Relaxed structures from a DFT study of these cases:
- an O vacancy with added F near the interface of amorphous ZrO2 on amorphous SiO2
- an O vacancy near the interface of amorphous ZrO2 on amorphous SiO2

They can include metastable forms and reference structures, such as a clean host or a free molecule. Learned potentials proposed many of the starting structures, and made any amorphous part.

A periodic cell (FO149Si35Zr40, net moment 1 μB), relaxed in r2SCAN:
225
Lattice="11 0 0 0 11 0 0 0 24.5741" pbc="T T T"
O 7.032 3.714 0.063
Zr 8.038 7.375 0.1
Si 7.995 2.398 0.184
Zr 3.279 10.783 0.244
O 1.205 3.299 0.549
O 0.757 8.716 0.511
O 7.035 1.282 0.93
Zr 4.318 7.592 0.916
O 9.305 2.828 1.074
Zr 10.607 4.67 1.174
O 6.235 8.008 1.212
O 1.586 0.312 1.28
Zr 10.777 10.376 1.307
O 9.033 8.752 1.383
O 8.704 5.891 1.496
Zr 7.253 10.111 1.485
O 3.966 0.894 1.888
O 3.361 9.266 1.941
O 9.033 0.168 2.022
Zr 2.238 2.166 2.096
O 0.627 5.944 2.315
O 4.172 3.375 2.51
O 3.436 6.702 2.513
Zr 5.671 1.971 2.724
O 0.21 1.599 2.982
O 7.383 3.051 2.997
O 0.197 9.173 2.991
O 5.83 10.8 2.957
Zr 9.256 1.944 3.141
O 9.811 4.184 3.242
Zr 7.854 5.041 3.206
Zr 1.666 7.712 3.26
O 7.509 9.111 3.294
O 1.648 3.612 3.445
Zr 9.333 8.296 3.414
Zr 3.725 10.483 3.555
Zr 3.923 5.047 3.72
O 5.925 5.48 3.693
O 2.576 1.07 3.979
O 8.168 0.629 4.393
Zr 0.356 5.071 4.39
O 8.346 6.665 4.37
O 10.92 7.184 4.471
O 2.721 8.819 4.567
O 5.366 1.708 4.665
O 2.179 6.041 4.677
Zr 6.708 10.078 4.898
Zr 1.125 2.053 5.032
O 9.977 2.394 5.237
O 9.183 9.135 5.327
O 4.705 10.188 5.286
O 3.823 3.853 5.389
O 7.611 4.419 5.512
O 6.155 8.148 5.516
O 0.259 0.207 5.612
O 4.45 6.272 5.673
Zr 6.516 6.187 5.811
O 1.222 3.913 5.898
Zr 9.198 0.407 6.122
O 10.157 5.369 6.099
Zr 4.135 8.363 6.239
Zr 9.81 7.388 6.294
Zr 4.451 2.15 6.4
O 2.375 1.557 6.722
Zr 9.053 3.68 6.655
Zr 2.761 5.166 6.684
O 7.305 10.673 6.766
O 8.053 6.824 7.155
O 0.45 8.188 7.171
Zr 0.941 10.248 7.196
O 8.398 1.871 7.256
O 2.78 9.566 7.464
O 4.859 0.581 7.646
O 5.932 2.9 7.654
O 3.264 6.966 7.668
O 9.912 10.418 7.815
O 3.428 3.676 8.026
O 5.115 8.769 7.976
O 1.226 5.585 8.074
O 5.886 5.712 8.128
O 0.102 3.041 8.217
Zr 6.771 0.977 8.323
O 8.857 4.279 8.606
Zr 1.909 2.234 8.675
O 1.044 0.404 8.832
Zr 1.623 7.515 8.81
Zr 7.827 6.089 9.08
Zr 4.067 10.253 9.111
Zr 5.189 4.017 9.28
O 9.846 6.57 9.343
Zr 10.883 4.667 9.365
Zr 4.85 7.381 9.464
O 3.436 1.384 9.743
O 6.169 10.539 9.736
O 8.463 1.169 9.754
O 3.111 8.431 9.842
O 0.399 8.977 9.786
Zr 10.153 10.796 9.826
O 6.911 7.638 9.903
O 3.881 5.626 10.148
O 5.971 2.291 10.212
O 6.907 4.665 10.303
O 1.5 3.621 10.498
O 1.104 6.313 10.579
Zr 8.03 2.932 10.705
O 9.057 9.301 10.805
O 9.891 3.781 11.051
Zr 10.411 7.686 11.054
Zr 7.024 9.355 11.125
O 10.906 0.983 11.192
F 4.073 3.671 11.488
O 5.102 8.234 11.544
O 3.953 10.534 11.481
Zr 4.236 1.573 11.615
Zr 2.527 5.236 11.646
O 8.887 6.633 11.958
Zr 0.294 2.661 12.071
Si 4.195 9.239 12.429
O 7.362 10.854 12.358
O 2.413 1.876 12.543
O 7.972 2.396 12.584
O 0.418 7.624 12.75
O 5.532 1.58 13.093
Si 7.096 1.179 13.225
O 1.026 4.386 13.228
O 3.473 5.962 13.245
O 7.251 8.187 13.162
O 2.886 8.691 13.197
Si 8.355 6.995 13.418
O 5.197 9.711 13.65
O 0.333 1.91 13.947
Si 1.862 1.433 14.033
O 7.681 5.775 14.23
O 1.983 10.864 14.211
Si 0.056 7.519 14.311
Si 6.193 8.652 14.349
O 9.446 7.696 14.399
O 9.664 4.17 14.547
Si 4.334 6.051 14.608
Si 2.261 9.339 14.556
Si 0.262 4.558 14.697
O 5.397 7.293 14.66
O 7.522 0.912 14.762
O 5.051 4.602 14.809
O 0.45 6.13 15.007
O 2.8 2.168 15.103
O 0.884 8.678 15.057
Si 8.371 4.789 15.324
O 7.095 9.371 15.484
O 3.326 9.238 15.761
O 7.226 3.797 15.928
Si 7.708 10.837 15.931
O 3.514 6.297 16.004
O 0.715 3.835 16.069
Si 5.612 3.884 16.159
O 4.983 2.414 16.442
O 9.254 10.866 16.44
Si 3.434 1.975 16.574
O 8.955 5.633 16.575
O 3.169 0.482 17.09
O 0.362 1.374 17.068
O 6.864 0.265 17.237
Si 3.383 9.905 17.226
Si 0.944 2.888 17.352
O 5.078 4.761 17.435
Si 4.285 6.19 17.436
O 2.549 2.88 17.589
O 5.491 7.251 17.645
Si 10.05 0.6 17.652
O 4.827 9.734 17.851
Si 8.961 5.721 18.179
O 2.385 9.11 18.213
O 9.191 1.742 18.447
Si 6.197 10.339 18.36
O 3.214 6.541 18.599
O 0.226 3.384 18.722
O 7.74 6.546 18.745
O 10.295 6.478 18.673
O 7.079 9.034 18.741
O 8.774 4.266 18.833
O 10.388 10.505 18.796
Si 6.512 7.521 18.868
Si 9.723 3.051 19.253
Si 2.628 7.909 19.282
O 5.962 0.226 19.672
O 1.241 7.569 19.959
Si 10.7 7.185 20.065
O 5.869 7.197 20.317
Si 9.88 10.154 20.298
O 9.877 8.543 20.413
O 3.616 8.443 20.466
O 8.4 10.714 20.633
Si 6.998 0.476 20.871
O 9.652 2.871 20.873
O 7.197 2.062 20.983
O 10.485 6.132 21.287
Si 4.688 7.593 21.34
O 10.888 10.881 21.346
Si 8.332 2.846 21.82
O 3.908 6.296 21.913
O 7.766 4.315 22.173
O 6.284 10.96 22.218
O 5.369 8.493 22.522
Si 0.402 0.339 22.8
O 0.972 1.875 22.785
Si 10.66 6.593 22.834
O 1.034 7.513 22.787
O 5.171 4.226 22.869
O 2.564 4.12 22.953
Si 3.845 5.145 23.07
O 1.695 10.29 23.133
O 8.525 2.063 23.243
Si 6.106 9.748 23.238
Si 6.665 4.63 23.332
O 9.417 7.487 23.29
Si 1.951 2.812 23.703
O 6.758 6.167 23.734
Si 1.575 8.689 23.72
O 10.755 5.376 23.908
O 10.397 0.051 24.004
O 7.497 9.378 23.98
O 3.161 8.636 24.066
O 3.092 1.812 24.287
O 3.889 5.91 24.489
O 5.256 10.275 24.535

A periodic cell (FO149Si35Zr40, charge +1), relaxed in r2SCAN:
225
Lattice="11 0 0 0 11 0 0 0 24.5741" pbc="T T T"
Zr 8.042 7.403 0.004
Si 7.909 2.327 0.222
O 6.974 3.701 0.233
Zr 3.245 10.755 0.205
O 0.592 8.682 0.41
O 1.173 3.24 0.508
Zr 4.294 7.58 0.875
O 6.967 1.211 0.978
O 9.255 2.763 1.04
Zr 10.645 4.643 1.075
O 8.779 5.754 1.142
O 6.215 8.027 1.247
O 1.566 0.232 1.257
Zr 10.742 10.324 1.309
O 8.952 8.649 1.432
Zr 7.205 10.026 1.541
O 3.969 0.824 1.844
Zr 2.235 2.105 2.035
O 3.325 9.19 1.956
O 8.998 0.097 2.056
O 0.569 5.946 2.3
O 4.136 3.289 2.493
O 3.421 6.639 2.474
Zr 5.625 1.899 2.748
Zr 7.793 4.914 2.7
O 0.189 1.572 2.925
O 7.359 2.945 3.008
O 0.193 9.079 2.974
O 5.804 10.751 3.012
Zr 9.243 1.885 3.129
O 9.735 4.165 3.118
Zr 1.69 7.648 3.274
O 1.639 3.583 3.376
O 5.901 5.371 3.429
O 7.544 9.145 3.408
Zr 9.347 8.255 3.52
Zr 3.716 10.411 3.556
Zr 3.874 4.988 3.672
O 2.543 1 3.866
O 8.226 6.497 3.938
Zr 0.288 5.03 4.312
O 8.217 0.577 4.484
O 2.165 5.974 4.639
O 10.93 7.143 4.577
O 2.78 8.72 4.575
O 5.35 1.647 4.728
Zr 1.114 2.034 4.939
Zr 6.705 10.108 4.981
O 9.944 2.384 5.198
O 4.681 10.137 5.331
O 3.747 3.797 5.383
Zr 6.625 6.188 5.359
O 0.261 0.167 5.502
O 4.545 6.215 5.538
O 9.207 8.943 5.481
O 7.285 4.292 5.599
O 6.203 8.176 5.552
O 1.144 3.876 5.847
O 9.973 5.269 5.87
Zr 9.287 0.373 6.175
Zr 4.221 8.24 6.207
Zr 4.394 2.152 6.419
O 2.391 1.388 6.5
Zr 8.873 3.69 6.502
Zr 9.994 7.285 6.492
Zr 2.668 5.059 6.679
O 7.447 10.595 6.864
O 8.029 6.654 6.993
Zr 1.314 10.642 7.133
O 0.385 8.603 7.205
O 8.44 1.857 7.284
O 2.811 9.356 7.394
O 0.886 5.956 7.645
O 4.861 0.552 7.716
O 5.871 2.846 7.707
O 3.294 6.81 7.692
O 10.459 0.017 8
O 3.353 3.689 8.092
O 5.102 8.683 8.053
Zr 6.846 1.004 8.332
O 0.598 3.179 8.381
O 9.066 4.363 8.441
O 5.742 5.664 8.419
Zr 1.64 7.753 8.569
O 2.211 0.3 8.928
Zr 7.771 6.023 8.951
Zr 4.062 10.245 9.053
Zr 10.961 4.788 9.233
O 9.763 6.81 9.162
Zr 2.054 2.27 9.416
Zr 5.156 3.849 9.452
Zr 4.828 7.228 9.468
O 6.218 10.453 9.665
O 8.625 1.123 9.809
O 6.936 7.625 9.834
O 3.151 8.45 9.814
O 0.437 9.11 9.912
Zr 10.293 10.917 9.965
O 6.359 2.16 10.061
O 3.916 2.163 10.159
O 7.09 4.527 10.23
O 1.077 6.454 10.208
O 3.837 5.62 10.419
O 0.476 1.379 10.595
Zr 8.172 2.907 10.803
O 1.504 3.935 10.829
Zr 10.407 7.661 10.91
O 9.122 9.389 10.941
O 9.95 3.897 10.964
Zr 7.091 9.303 11.018
O 4.129 10.719 11.306
O 5.126 8.347 11.367
F 4.942 3.653 11.729
Zr 2.32 5.623 11.712
O 8.815 6.584 11.729
Zr 5.168 1.587 11.768
O 7.091 0.067 12.219
Zr 0.208 2.736 12.188
Si 4.237 9.389 12.247
O 9.433 1.581 12.516
O 2.043 2.058 12.605
O 7.103 2.493 12.58
O 0.634 6.926 12.575
O 2.855 8.879 12.902
O 7.225 8.144 13.04
Si 7.94 1.167 13.079
Si 8.345 6.94 13.211
O 3.282 6.064 13.424
O 4.358 1.351 13.546
O 5.201 9.676 13.55
O 0.636 4.036 13.67
Si 2.777 1.435 13.871
O 9.576 7.698 13.95
O 2.02 0.014 14.128
O 7.736 5.768 14.136
Si 0.146 7.318 14.095
Si 6.193 8.622 14.26
Si 2.242 9.444 14.316
O 7.879 0.829 14.637
O 0.861 8.669 14.573
Si 4.235 6.122 14.72
O 5.394 7.29 14.659
O 4.879 4.641 14.906
O 9.473 4.079 15.033
Si 0.049 4.514 15.094
O 2.592 2.28 15.237
O 0.297 6.119 15.151
O 7.182 9.345 15.324
Si 8.165 4.918 15.465
O 3.19 9.197 15.592
Si 7.849 10.756 15.847
O 7.036 3.917 16.036
O 3.496 6.429 16.145
Si 5.43 3.898 16.244
O 4.89 2.391 16.472
O 0.597 3.913 16.471
O 9.352 10.74 16.454
Si 3.341 1.955 16.641
O 8.579 5.958 16.634
O 3.158 0.411 17.006
O 6.949 0.234 17.092
Si 3.419 9.839 17.056
O 0.338 1.334 17.159
O 4.951 9.656 17.444
O 4.862 4.692 17.55
Si 0.915 2.806 17.604
Si 4.224 6.183 17.58
Si 10.03 0.538 17.706
O 2.52 2.766 17.775
O 5.52 7.125 17.791
Si 8.874 5.785 18.217
O 2.542 9.089 18.174
Si 6.226 10.275 18.166
O 9.115 1.677 18.447
O 8.854 4.232 18.621
O 10.241 6.54 18.608
O 7.112 8.988 18.622
O 3.175 6.545 18.754
O 10.335 10.449 18.857
O 0.212 3.177 19.014
Si 6.537 7.509 18.979
O 7.726 6.464 19.084
Si 9.621 2.988 19.279
Si 2.602 7.962 19.335
O 5.885 0.137 19.482
O 1.127 7.771 19.868
Si 10.638 7.229 20.017
Si 9.751 10.118 20.334
O 5.856 7.402 20.43
O 9.727 8.507 20.451
O 3.515 8.452 20.598
O 8.267 10.702 20.599
Si 6.816 0.385 20.776
O 9.359 2.863 20.874
O 6.931 1.975 21.002
O 10.532 6.103 21.188
Si 4.612 7.583 21.427
O 10.725 10.854 21.396
Si 8.061 2.777 21.835
O 3.911 6.195 21.87
O 6.069 10.755 22.061
O 7.561 4.252 22.26
O 0.897 1.856 22.74
Si 10.702 6.531 22.747
O 1.03 7.513 22.701
O 5.253 8.354 22.724
Si 0.309 0.331 22.812
O 2.486 4.079 22.897
O 5.058 4.152 23.059
Si 3.747 5.11 23.079
O 1.609 10.286 23.1
O 8.287 1.984 23.248
O 9.406 7.362 23.204
Si 6.037 9.685 23.244
Si 6.545 4.597 23.482
Si 1.895 2.769 23.648
Si 1.492 8.69 23.675
O 10.882 5.321 23.805
O 6.633 6.135 23.88
O 7.472 9.38 23.933
O 10.334 0.094 24.051
O 3.061 8.656 24.091
O 3.036 1.771 24.245
O 3.709 5.938 24.458
O 5.228 10.249 24.545

A periodic cell (FO149Si35Zr40, charge +1), relaxed in r2SCAN:
225
Lattice="11 0 0 0 11 0 0 0 24.5741" pbc="T T T"
O 7.039 3.718 0.093
Zr 8.041 7.385 0.094
Si 8.005 2.403 0.198
Zr 3.272 10.78 0.253
O 0.757 8.704 0.502
O 1.208 3.31 0.561
O 7.046 1.28 0.944
Zr 4.327 7.594 0.919
O 9.313 2.834 1.093
Zr 10.619 4.682 1.171
O 6.241 8.019 1.236
O 1.58 0.304 1.306
Zr 10.775 10.352 1.289
O 9.033 8.754 1.393
O 8.716 5.89 1.489
Zr 7.255 10.106 1.49
O 3.968 0.885 1.899
O 9.05 0.167 2.036
O 3.342 9.252 1.964
Zr 2.245 2.169 2.093
O 0.63 5.957 2.333
O 4.187 3.369 2.508
O 3.443 6.697 2.522
Zr 5.681 1.965 2.717
O 0.23 1.643 3.01
O 7.39 3.045 3.008
O 0.205 9.162 2.995
O 5.831 10.798 2.964
Zr 9.268 1.945 3.142
Zr 7.859 5.033 3.172
O 9.815 4.194 3.255
Zr 1.681 7.715 3.266
O 7.522 9.123 3.314
Zr 9.342 8.296 3.424
O 1.694 3.638 3.454
Zr 3.72 10.484 3.56
Zr 3.911 5.035 3.707
O 5.924 5.478 3.681
O 2.587 1.079 3.993
O 8.174 0.63 4.41
Zr 0.36 5.08 4.394
O 8.327 6.659 4.363
O 10.917 7.181 4.495
O 2.719 8.819 4.603
O 5.382 1.706 4.673
O 2.188 6.043 4.69
Zr 6.71 10.101 4.897
Zr 1.129 2.065 5.028
O 9.974 2.393 5.253
O 9.203 9.124 5.349
O 4.705 10.203 5.295
O 3.859 3.868 5.412
O 7.59 4.41 5.516
O 6.166 8.179 5.545
O 0.265 0.214 5.617
Zr 6.524 6.201 5.745
O 4.465 6.296 5.679
O 1.236 3.922 5.906
Zr 9.204 0.414 6.131
O 10.157 5.359 6.114
Zr 4.158 8.383 6.249
Zr 9.809 7.376 6.312
Zr 4.447 2.15 6.383
Zr 9.033 3.678 6.645
O 2.397 1.583 6.711
Zr 2.766 5.177 6.684
O 7.304 10.673 6.787
O 8.038 6.784 7.153
O 0.476 8.146 7.196
Zr 0.933 10.198 7.163
O 8.394 1.864 7.277
O 2.821 9.649 7.457
O 4.864 0.549 7.667
O 5.928 2.865 7.666
O 3.236 6.996 7.652
O 9.92 10.392 7.809
O 3.423 3.673 8.038
O 5.106 8.751 8.045
O 1.242 5.563 8.114
O 0.075 3.023 8.203
O 5.835 5.717 8.188
Zr 6.781 0.958 8.339
O 8.839 4.259 8.61
Zr 1.876 2.243 8.651
O 1.069 0.376 8.789
Zr 1.631 7.484 8.857
Zr 7.817 6.065 9.079
Zr 3.998 10.336 9.092
Zr 5.17 3.983 9.284
Zr 10.857 4.65 9.362
O 9.832 6.549 9.355
Zr 4.862 7.323 9.458
O 3.424 1.355 9.709
O 8.428 1.106 9.766
O 3.163 8.472 9.817
O 0.412 8.958 9.793
O 6.044 10.476 9.778
Zr 10.174 10.769 9.809
O 6.907 7.616 9.914
O 3.843 5.656 10.127
O 5.965 2.252 10.207
O 6.895 4.635 10.307
O 1.48 3.605 10.479
O 1.094 6.312 10.621
Zr 8.02 2.912 10.699
O 9.055 9.29 10.785
O 9.874 3.766 11.044
O 10.926 0.991 11.135
Zr 10.396 7.678 11.073
Zr 7.043 9.354 11.156
F 4.08 3.659 11.387
O 5.089 8.283 11.454
O 3.85 10.543 11.466
Zr 4.227 1.56 11.611
Zr 2.498 5.194 11.654
O 8.902 6.635 12.016
Zr 0.276 2.648 12.069
Si 4.164 9.243 12.388
O 7.387 10.867 12.351
O 2.42 1.923 12.53
O 7.956 2.406 12.582
O 0.388 7.737 12.76
O 5.521 1.563 13.073
Si 7.092 1.183 13.226
O 1.017 4.391 13.196
O 3.472 5.934 13.212
O 7.238 8.192 13.162
O 2.905 8.65 13.202
Si 8.36 7.022 13.468
O 5.203 9.72 13.573
O 0.334 1.873 13.922
Si 1.875 1.433 14.017
O 2.042 10.861 14.14
O 7.684 5.821 14.303
Si 0.049 7.58 14.324
Si 6.162 8.668 14.338
O 9.439 7.759 14.437
O 9.651 4.172 14.472
Si 4.316 6.048 14.59
O 5.358 7.31 14.627
Si 2.294 9.345 14.552
Si 0.24 4.584 14.663
O 7.498 0.924 14.763
O 5.049 4.609 14.795
O 0.437 6.157 14.948
O 2.788 2.183 15.09
O 0.916 8.704 15.08
Si 8.383 4.763 15.325
O 7.045 9.396 15.477
O 3.369 9.275 15.751
O 7.213 3.795 15.922
Si 7.677 10.854 15.942
O 0.696 3.854 16.024
O 3.468 6.293 15.965
Si 5.598 3.902 16.158
O 9.221 10.886 16.449
O 4.947 2.443 16.458
Si 3.396 1.998 16.578
O 9.07 5.504 16.583
O 3.093 0.504 17.074
O 0.314 1.415 17.061
O 6.838 0.294 17.242
Si 3.36 9.933 17.228
Si 0.899 2.929 17.331
O 5.074 4.815 17.411
Si 4.215 6.205 17.414
O 2.504 2.915 17.574
Si 10.011 0.639 17.659
O 5.341 7.344 17.65
O 4.782 9.832 17.902
Si 8.928 5.723 18.17
O 2.367 9.089 18.177
O 9.152 1.79 18.447
Si 6.176 10.388 18.386
O 7.633 6.561 18.493
O 3.115 6.496 18.567
O 0.168 3.454 18.683
O 10.213 6.536 18.693
O 7.032 9.058 18.741
Si 6.45 7.546 18.813
O 10.356 10.548 18.806
O 8.716 4.322 18.932
Si 9.688 3.093 19.264
Si 2.595 7.891 19.255
O 5.969 0.278 19.697
O 1.205 7.607 19.953
Si 10.666 7.221 20.076
O 5.893 7.17 20.29
Si 9.867 10.188 20.311
O 3.622 8.4 20.418
O 9.85 8.579 20.438
O 8.396 10.755 20.664
Si 6.995 0.517 20.903
O 9.661 2.878 20.884
O 7.193 2.102 21.023
O 10.47 6.152 21.289
Si 4.704 7.579 21.308
O 10.899 10.9 21.347
Si 8.349 2.869 21.842
O 3.933 6.29 21.912
O 7.795 4.339 22.216
O 6.279 10.99 22.246
O 5.373 8.508 22.482
Si 0.411 0.349 22.801
O 0.983 1.883 22.798
Si 10.672 6.598 22.835
O 1.05 7.511 22.779
O 5.185 4.222 22.89
O 2.577 4.123 22.965
Si 3.861 5.148 23.074
O 1.701 10.295 23.142
Si 6.098 9.751 23.232
O 8.543 2.076 23.263
O 9.436 7.494 23.31
Si 6.673 4.634 23.358
Si 1.957 2.822 23.714
Si 1.584 8.687 23.714
O 6.747 6.174 23.764
O 10.774 5.38 23.909
O 10.402 0.055 24.004
O 7.488 9.376 23.982
O 3.167 8.639 24.075
O 3.084 1.819 24.325
O 3.896 5.918 24.494
O 5.246 10.258 24.542

A periodic cell (FO149Si35Zr40, charge +1), relaxed in r2SCAN:
225
Lattice="11 0 0 0 11 0 0 0 24.5741" pbc="T T T"
O 6.861 3.65 0.119
Zr 7.97 7.352 0.079
Zr 3.231 10.822 0.116
Si 7.863 2.35 0.168
O 1.122 3.271 0.492
O 0.603 8.767 0.482
Zr 4.26 7.642 0.808
O 6.945 1.217 0.939
O 9.206 2.785 0.999
Zr 10.551 4.636 1.097
O 1.584 0.303 1.177
O 6.183 8.037 1.238
O 8.668 5.774 1.338
O 8.921 8.663 1.435
Zr 10.749 10.446 1.365
Zr 7.183 10.043 1.502
O 3.969 0.875 1.763
O 3.283 9.232 1.903
Zr 2.231 2.15 1.974
O 8.939 0.117 2.056
O 0.55 5.944 2.272
O 4.126 3.361 2.422
O 3.413 6.694 2.411
Zr 5.61 1.945 2.663
O 0.121 1.456 2.849
O 7.326 2.998 2.964
Zr 7.813 4.99 3.037
O 0.174 9.152 2.985
O 5.779 10.774 2.96
Zr 9.2 1.902 3.103
O 9.759 4.132 3.163
Zr 1.659 7.682 3.188
O 1.526 3.522 3.332
O 7.508 9.173 3.396
O 5.917 5.506 3.537
Zr 9.316 8.31 3.482
Zr 3.714 10.436 3.486
Zr 3.953 5.064 3.611
O 2.525 1.01 3.774
O 8.284 6.625 4.21
Zr 0.333 5.029 4.294
O 8.19 0.62 4.481
O 10.953 7.175 4.509
O 2.786 8.72 4.51
O 5.349 1.653 4.643
O 2.194 5.979 4.574
Zr 1.125 2.009 4.895
Zr 6.672 10.159 4.938
O 9.974 2.355 5.175
O 3.755 3.775 5.204
O 4.656 10.171 5.296
O 7.482 4.371 5.405
O 0.292 0.149 5.519
O 6.182 8.187 5.516
O 9.242 9.064 5.456
O 4.522 6.208 5.601
Zr 6.621 6.227 5.681
O 1.186 3.838 5.829
O 10.067 5.284 5.891
Zr 9.312 0.341 6.132
Zr 4.177 8.271 6.14
Zr 4.39 2.175 6.336
O 2.443 1.329 6.411
Zr 9.997 7.348 6.372
Zr 8.959 3.675 6.48
Zr 2.738 5.085 6.575
O 7.417 10.623 6.833
O 8.136 6.738 7.113
O 0.412 8.519 7.219
Zr 1.361 10.673 7.152
O 8.552 1.832 7.302
O 2.834 9.377 7.367
O 6.066 2.826 7.53
O 1.035 5.811 7.721
O 3.348 6.833 7.675
O 4.851 0.64 7.763
O 3.635 3.743 7.781
O 5.16 8.707 7.976
O 10.469 10.939 8.008
O 5.945 5.709 8.186
Zr 6.898 0.987 8.309
O 9.201 4.373 8.384
O 0.807 3.031 8.545
Zr 1.681 7.683 8.592
O 2.253 0.285 8.993
Zr 4.157 10.222 9.016
Zr 5.249 3.861 9.103
Zr 7.94 6.016 9.091
Zr 0.088 4.738 9.262
O 9.93 6.708 9.278
Zr 4.907 7.236 9.369
O 6.301 10.422 9.609
O 8.555 1.076 9.848
Zr 1.904 2.079 9.822
O 3.219 8.431 9.753
O 6.94 7.57 9.868
Zr 10.245 10.746 9.947
O 0.509 9.037 9.992
O 6.167 2.16 10.067
O 3.792 2.62 10.189
O 7.081 4.469 10.172
O 1.254 6.391 10.24
O 4.042 5.558 10.305
O 0.266 1.212 10.815
O 9.148 9.203 10.824
Zr 8.05 2.785 10.859
O 9.846 3.791 10.919
O 1.368 3.942 10.985
Zr 10.541 7.553 11.008
Zr 7.126 9.326 11.029
O 4.202 10.916 11.236
O 5.121 8.507 11.274
O 8.801 6.433 11.632
Zr 2.601 5.482 11.707
Zr 4.762 1.94 11.857
Si 4.291 9.569 12.196
Zr 0.038 2.787 12.271
F 3.986 3.831 12.381
O 7.515 10.828 12.361
O 1.979 1.966 12.507
O 6.735 2.304 12.567
O 0.765 6.667 12.59
O 9.163 1.9 12.669
O 2.874 9.13 12.823
O 7.254 8.052 12.994
Si 8.38 6.855 13.117
Si 7.778 1.165 13.187
O 3.373 6.295 13.391
O 5.311 9.718 13.474
O 4.156 1.165 13.579
O 9.698 7.638 13.686
Si 2.579 1.369 13.883
O 0.523 3.805 13.884
Si 0.224 7.163 14.046
O 7.839 5.732 14.141
O 1.729 0.012 14.203
Si 6.28 8.655 14.206
Si 2.197 9.474 14.272
O 0.942 8.513 14.511
Si 4.271 6.256 14.724
O 5.474 7.37 14.716
O 7.661 0.973 14.766
O 4.861 4.749 14.89
O 2.491 2.268 15.226
O 0.218 6.033 15.178
O 9.41 4.019 15.287
Si 10.983 4.425 15.264
O 7.266 9.387 15.26
O 3.208 9.265 15.505
Si 8.145 4.972 15.562
Si 7.805 10.806 15.882
O 6.958 4.048 16.128
O 3.503 6.55 16.135
Si 5.351 3.967 16.23
O 4.857 2.435 16.344
O 9.335 10.843 16.411
Si 3.332 1.957 16.589
O 0.614 3.936 16.643
O 8.556 6.076 16.673
O 3.241 0.411 16.955
Si 3.417 9.831 17.005
O 6.923 0.146 17.178
O 0.368 1.318 17.208
O 4.922 9.546 17.447
O 4.672 4.67 17.528
Si 4.164 6.207 17.584
Si 10.013 0.571 17.706
Si 0.957 2.766 17.705
O 2.564 2.714 17.796
O 5.539 7.013 17.839
O 2.471 9.121 18.099
Si 8.92 5.852 18.241
Si 6.168 10.181 18.219
O 9.114 1.729 18.429
O 9.007 4.285 18.556
O 10.259 6.658 18.624
O 3.103 6.603 18.729
O 7.056 8.913 18.705
O 10.254 10.455 18.845
Si 6.523 7.416 19.046
O 0.267 3.091 19.13
O 7.753 6.418 19.167
Si 9.649 3.012 19.286
Si 2.568 8.036 19.305
O 5.782 0.066 19.509
O 1.126 7.868 19.934
Si 10.637 7.303 20.06
Si 9.686 10.161 20.337
O 5.814 7.274 20.476
O 3.559 8.534 20.507
O 9.703 8.556 20.503
O 8.189 10.716 20.567
Si 6.74 0.387 20.771
O 9.291 2.908 20.854
O 6.862 1.98 20.958
O 10.504 6.153 21.205
Si 4.552 7.606 21.407
O 10.627 10.941 21.393
Si 7.985 2.794 21.795
O 3.74 6.282 21.844
O 6.034 10.781 22.09
O 7.459 4.265 22.193
O 0.812 1.901 22.734
O 5.212 8.364 22.703
Si 0.226 0.376 22.818
Si 10.607 6.558 22.78
O 0.929 7.544 22.774
O 2.372 4.149 22.868
O 4.951 4.228 22.967
Si 3.638 5.176 23.04
O 1.524 10.323 23.07
O 8.258 1.997 23.195
O 9.3 7.366 23.231
Si 6.018 9.676 23.241
Si 6.449 4.602 23.424
Si 1.822 2.821 23.616
Si 1.426 8.746 23.698
O 10.745 5.331 23.831
O 6.576 6.127 23.871
O 7.443 9.357 23.933
O 3.019 8.722 24.027
O 10.281 0.126 24.077
O 3.004 1.839 24.163
O 3.638 5.994 24.424
O 5.202 10.225 24.547
